{"formula": "hydrogenated amorphous silicon carbonitride (a-SiCN:H, 39 at.% H, Si36N22C28H54 cell)", "case": "one Xe atom, at rest in the lowest-energy site of one cell, centered 2.06 Å from the nearest atom of the pristine glass, shortest contact Xe–H 2.90 Å", "xc": "r2SCAN+rVV10", "remark": "the glass is a bond-switching model", "Bader charge of Xe [e]": 0.03, "largest displacement of an atom of the glass [Å]": 1.41, "strain energy of the glass [eV]": 0.17}
{"formula": "amorphous organosilica (SiCOH) with a quarter of its siloxane linkages replaced by Si-CH2-Si (represented by Si32C16O48H32)", "case": "one Xe atom, TS at the diffusion bottleneck of one supercell, ring containing 12 Si, 3 C and 9 O, centred 1.57 Å from the nearest atom of the undistorted network, closest approach Xe···H 2.62 Å", "xc": "r2SCAN+rVV10", "remark": "the glass is a bond-switching model", "Bader charge of Xe [e]": 0.04, "largest displacement of an atom of the glass [Å]": 1.17, "strain energy of the glass [eV]": 0.52}